- orthorhombic Fe-Pt-Pd-Ni compound Fe<sub>3</sub>PtPdNi (Amm2), (010) facet, 3.7 Å thick layer: DFT-PBEsol density of states within about 0.2 eV of the Fermi level 0.856 states/eV per atom, spin polarisation near the Fermi level -64.76 %, largest spin moment on one atom 3.002 μB
- rhombohedral Rh-Pt compound RhPt (R-3m), (10-10) facet, 4.7 Å thick layer: DFT-PBE density of states within about 0.2 eV of the Fermi level 1.800 states/eV per atom
- Ni3Sn2Sb2 (C2/m), (110) surface, 11.3 Å film: DFT (r2SCAN) density of states within about 0.2 eV of the Fermi level 0.324 states/eV per atom
- ε-SnAg<sub>3</sub> (Pmmn): DFT-PBEsol density of states within about 0.2 eV of the Fermi level 0.257 states/eV per atom